Simulation summary

the reaction Ru(EtCp)2* → Ru(cyclo[C(CHCH3)CHCHCHCH])(EtCp)* + H* on Ru(0001) precovered with 1.3 (EtCp) per nm² (1.59 nm² cell) was studied in optB88-vdW//rev-vdW-DF2 (remark: the same calculation in rev-vdW-DF2 missed its lab check on clean surfaces' barriers; any barrier to entering the layer is left out), where its apparent activation barrier, referenced to the gas-phase reactant equals -0.59 eV.
Within rev-vdW-DF2, the reaction Mo(CH2CHCH2)Cp(CO)2* → MoCp(CO)2* + CH2CHCH2* on Mo(110) precovered with 4.6 H per nm² (slab area 1.75 × 10⁻¹⁴ cm² per cell) (remark: this method missed its lab check on clean surfaces' barriers; only an estimate, as no saddle converged) is found to have an apparent activation barrier, referenced to the gas-phase reactant of -4.98 eV.
Within rev-vdW-DF2, CH3OH* → CH3O* + H* on Ir(111) already carrying 13.6 × 10¹⁴ F adatoms/cm² (slab area 1.03 × 10⁻¹⁴ cm² per cell) (remark: this method missed its lab check on clean surfaces' barriers; any barrier to entering the layer is left out) is found to have an apparent activation barrier, referenced to the gas-phase reactant of -0.26 eV.
Within optB88-vdW//rev-vdW-DF2, the loss of one H atom from adsorbed CH3CHCH2 to the Rh(111) surface, leaving CH2CHCH2* and H*, at a CO precoverage of 9.9 per nm² (slab area 1.01 × 10⁻¹⁴ cm² per cell) (remark: the same calculation in rev-vdW-DF2 missed its lab check on clean surfaces' barriers; any barrier to entering the layer is left out) is found to have an apparent activation barrier, referenced to the gas-phase reactant of 0.10 eV.
the reaction Cu(hfac)(vtms)* → Cu(CF3C(O)CC(CF3)O)(vtms)* + H* on Al-terminated θ-CuAl2(001) precovered with 5.5 CH3 per nm² (1.83 nm² cell, hfac: hexafluoroacetylacetonate, vtms: vinyltrimethylsilane, SiC5H12) was studied in RPBE//rev-vdW-DF2 (remark: the surface itself rearranges; the layer rearranges into a higher form than its reference, and a lower one may exist), where its apparent activation barrier, referenced to the gas-phase reactant equals 3.54 eV and its change in apparent activation energy relative to the clean surface, both measured from the gas phase equals 2.62 eV.
Within RPBE//rev-vdW-DF2, the reaction Si3H8* → SiH3SiH2SiH2* + H* on Si-terminated tetragonal MoSi2(112) is found to have an apparent activation barrier, referenced to the gas-phase reactant of 0.74 eV.